Calculated properties

bilayer of H-WSTe (S-W-Te from the bottom) on H-WSTe (Te-W-S from the bottom) in AbA BcB stacking, stacking listed bottom to top, anions in uppercase by rev-vdW-DF2 with spin-orbit coupling (remark: not checked against measurements) => Γ-point valence band edge referenced to the upper vacuum level -3.823 eV, projected weight of the highest-energy valence band state on layer 1 from the bottom 47 %, projected weight of the highest-energy valence band state on layer 2 from the bottom 53 %, conduction band edge at a fraction 0.56 of the path from Γ to K with respect to the vacuum level above the slab -3.484 eV, CBM weight on layer 1 from the bottom 71 %, CBM weight on layer 2 from the bottom 29 %
bilayer of H-WSeTe (Se-W-Te from the bottom) in AbA CaC stacking, stacking listed bottom to top, anions in uppercase by LDA (remark: not checked against measurements) => VB edge position relative to E_vac on the upper side -4.266 eV, conduction band minimum relative to the top vacuum level -3.447 eV
a bilayer of GaSe-type Ga2SSe (Se-Ga-Ga-S from the bottom) on PtSe2 in AbC AbbA stacking, sites lettered from the bottom, anions in capitals, strained to a common lattice by HSE06 on r²SCAN+rVV10 geometries (remark: not checked against measurements) => valence-band maximum (VBM) energy referenced to the upper vacuum level, at a fraction 0.21 of the path from Γ to K -6.056 eV, projected weight of the highest-energy valence band state on layer 1 from the bottom 61 %, projected weight of the highest-energy valence band state on layer 2 from the bottom 39 %, CBM energy vs. the upper vacuum level (at 0.44 of Γ→M) -4.192 eV, CBM weight on layer 1 from the bottom 96 %, CBM weight on layer 2 from the bottom 4 %
bilayer of one GaSe-type InS layer on one polar α-In₂Se₃-type In₂S₃ layer, 1×1 on 1×1 supercells, polar layer strained to fit, its dipole pointing away from the GaSe-type InS on its sixfold side by optB86b-vdW (remark: not checked against measurements) => VB edge position relative to E_vac on the upper side -6.430 eV, conduction band minimum relative to the top vacuum level -5.818 eV
a CuInP2S6-type monolayer of CuLaP2S6, relaxed from a polar start, dipole pointing down by r²SCAN (remark: not checked against measurements; another form is lower than the polar one) => VB edge position relative to E_vac on the upper side -6.270 eV, conduction band minimum relative to the top vacuum level -3.998 eV